Task: estimate the DFT (PBEsol) result for SnTe (R3m).
Answer: cell parameter a 4.437 Å, unit cell dimension c 10.87 Å, ρ 6.619 g/cc and mean nearest-neighbour distance 3.128 Å
As measured, SnTe (Fm-3m) has a density of 6.45 g/cm³ (298 K).